r2SCAN+rVV10 run on Cs2PtI6 (Fm-3m) finished: average second-order on-site IFC of Cs atoms = 22 N/m, average second-order on-site IFC of Pt atoms = 238 N/m, average second-order on-site IFC of I atoms = 61 N/m
r2SCAN+U run on monoclinic BaFe₂(SeO₃)₄ (P2/c) finished: average second-order on-site IFC of Ba atoms = 71 N/m, average second-order on-site IFC of Fe atoms = 235 N/m, average second-order on-site IFC of Se atoms = 537 N/m, average second-order on-site IFC of O atoms = 226 N/m
DFT (r2SCAN) run on Sr2Ir(OH)8 (P21/c) finished: average second-order on-site IFC of Sr atoms = 114 N/m, average second-order on-site IFC of Ir atoms = 702 N/m, average second-order on-site IFC of O atoms = 366 N/m, average second-order on-site IFC of H atoms = 259 N/m
DFT (r2SCAN) run on AgBS2 (R3c) finished: average second-order on-site IFC of Ag atoms = 46 N/m, average second-order on-site IFC of B atoms = 322 N/m, average second-order on-site IFC of S atoms = 215 N/m